{"compound": "otherwise H-covered Si(001)-2×1", "system": "band of the antisymmetric deformation of SiH3 bonded to Ge (2 modes per cell) at the reacting site after the step SiH4(g) → SiH3* + H* (at the two atoms of one dimer (bare Si and bare Ge)), 2.4 nm² cell", "method": "DFT-PBEsol", "remark": "not checked against measurements; the product may have lower forms; rough, from few k-points", "in-plane IR intensity per cell (x + y) [km/mol]": 130}